LDA gives vacancy-ordered double perovskite Cs2HfBr6 in No. 225 (Fm-3m starting geometry) a direction-averaged optical dielectric constant of 3.406, a long-wavelength refractive index n_∞ averaged over polarisation directions of 1.846 and a signed birefringence (n_ε − n_ω) of 0.000.
r²SCAN predicts that Cu2ZnI2Cl2 in Cmm2 has a direction-averaged optical dielectric constant of 4.376 and a long-wavelength refractive index n_∞ averaged over polarisation directions of 2.092.
PBEsol predicts that monoclinic Ga2AlP2As in No. 8 (uniaxial ε_[100] = +1.6%, ε_⊥ = 0) (remark: doubtful) has a direction-averaged optical dielectric constant of 10.68 and a long-wavelength refractive index n_∞ averaged over polarisation directions of 3.268.
PBEsol gives MgZn5Te6 in P3m1 (remark: doubtful) a direction-averaged optical dielectric constant of 8.227 and a long-wavelength refractive index n_∞ averaged over polarisation directions of 2.868.
r2SCAN+D4 gives orthorhombic In4AlPAs4 in No. 44 (remark: doubtful) a direction-averaged optical dielectric constant of 10.78 and a long-wavelength refractive index n_∞ averaged over polarisation directions of 3.283.
EV93 predicts that cubic HgZn3Te4 in No. 215 (remark: doubtful) has a direction-averaged optical dielectric constant of 9.030 and a long-wavelength refractive index n_∞ averaged over polarisation directions of 3.005.
r2SCAN+D3(BJ) gives rhombohedral Y2LuAlO6 in No. 148 a direction-averaged optical dielectric constant of 3.986, a long-wavelength refractive index n_∞ averaged over polarisation directions of 1.997 and a signed birefringence (n_ε − n_ω) of -0.133.
r²SCAN gives Li3NbSeTe3 in R3m (remark: doubtful) a direction-averaged optical dielectric constant of 9.064 and a long-wavelength refractive index n_∞ averaged over polarisation directions of 3.011.
PBEsol gives RbNaMg2As2 in P4mm (remark: doubtful) a direction-averaged optical dielectric constant of 7.693 and a long-wavelength refractive index n_∞ averaged over polarisation directions of 2.774.
r²SCAN gives In4SiGe3O14 in R-3m a direction-averaged optical dielectric constant of 4.191, a long-wavelength refractive index n_∞ averaged over polarisation directions of 2.047 and a signed birefringence (n_ε − n_ω) of 0.021.
PBEsol predicts that In2Al3N5 in R3m (+2% biaxial strain in the (0001) plane, other dimensions held) (remark: doubtful) has a direction-averaged optical dielectric constant of 6.193 and a long-wavelength refractive index n_∞ averaged over polarisation directions of 2.489.
PBEsol gives monoclinic Ca2YAgSe4 in No. 10 (remark: doubtful) a direction-averaged optical dielectric constant of 7.531 and a long-wavelength refractive index n_∞ averaged over polarisation directions of 2.744.